Simulation summary

Compound & Case & Functional & Remark & Energy of the initial state relative to the neutral dangling bond alone, H2 in the gas and an electron at the conduction edge of Si0.5Ge0.5 [eV] & Energy of the transition state relative to the neutral dangling bond alone, H2 in the gas and an electron at the conduction edge of Si0.5Ge0.5 [eV] \\
\hline
SiO₂/Si₀.₅Ge₀.₅(001) strained to Si & Si dangling bond (backed by two Si and one Ge, a model of the Pb1 centre) near the interface, 1.0 Å into the Si0.5Ge0.5 from interface 1, total charge -1, reaction: Si-H + H in a bond of the channel → bare Si + H2 & HSE06 hybrid DFT & one path at one site in one model; the bonds that change differ from those named; this method missed its lab check & -0.19 & 1.05 \\